Calculated properties

lithium aluminum disulfide (R3m, #160), neutral vacant Al site (Va_Al), supercell of 28 atoms by HSE06@PBE (remark: doubtful) => calculated maximum gap around the Fermi energy 1.481 eV
PdPb₂ intermetallic (I4/mcm, #140), (101) slab, film 11.1 angstroms in thickness by DFT (PBE) => calculated energy band gap 0.0 eV [experiment: bulk PdPb2 (C16, I4/mcm): band gap = 0 eV (a metal, no gap)]
Mo₃Se₂S₄ (P1, #1), isolated sheet, 2 ML by SevenNet-l3i5+D3(BJ) (machine-learned potential) => cleavage energy E_cl 0.5 J/m^2
Ga₃NO₃ (0001) surface (P6₃/m, #176), film 6.2 angstroms in thickness by DFT (PBEsol) => ionisation energy 6.3 eV
ordered AlP₀.₂₅Sb₀.₇₅ (Pmm2, #25) by PET-OMAD-S (machine-learned potential) => enthalpy of formation -0.2 eV per atom
magnesium zinc cadmium oxide MgZnCd₄O₆ (C2, #5) by SevenNet-0+D3(BJ) (machine-learned potential) => Hill shear modulus 22.51 GPa, E_VRH 63.13 GPa, ω_max(Γ) of the simulation cell 512.6 cm⁻¹, mixing enthalpy with respect to C2 MgZn₅O₆ and C2 MgCd₅O₆ 5.857 meV per atom
Hf₃As₂S₃ (P6̄2m, #189), neutral vacant S site (Va_S), 24-atom host supercell, chemical potentials taken from the elemental phases by DFT (PBE) => E_form 2.3 eV
ordered Sb₂Se₂.₅S₀.₅, isolated sheet by DFT (r2SCAN) (remark: doubtful: it includes the strain energy of another functional's geometry) => mixing energy relative to isostructural Sb₂S₃ and Sb₂Se₃ sheets -3.984 meV per atom
NaBiZr2O6 (C2/m) by LAK (remark: doubtful: it includes the strain energy of another functional's geometry) => enthalpy of formation -2.8 eV per atom
calcium diantimonide, (010)-oriented film, t ≈ 9 Å, outermost Ca atoms replaced with Ba by HSE06+D3(BJ) => work function 2.9 eV
sodium titanium tin oxide Na₈Ti₃SnO₁₂ (C2, #5) by DFT (PBEsol) => ω_max(Γ) of the simulation cell 627.4 cm⁻¹
HgZnS2 (R3m), (11-20) surface, 7.9 Å film by AM05 => electron affinity 4.0 eV
WSiC₂ (112̄0) surface (R3m, #160), film 7.8 angstroms in thickness by DFT (r2SCAN) => density of states within about 0.2 eV of the Fermi energy 0.380 states/eV per atom
GaAl5Sb6 (P3m1), Zn substituting for Al (site 1 of 5), 1 in 15 by PBEsol+D3 => calculated maximum gap around the Fermi energy 0.464 eV, calculated gap between the highest occupied and lowest unoccupied levels 0.000 eV
Sb₂FeGaO₆ (R3, #146) by PBEsol+U => largest local spin magnetic moment μ_spin 4.171 μB
TiGeSi (C2/c, #15) by DFT (r2SCAN) (remark: doubtful: it includes the strain energy of another functional's geometry) => enthalpy of formation -0.4 eV per atom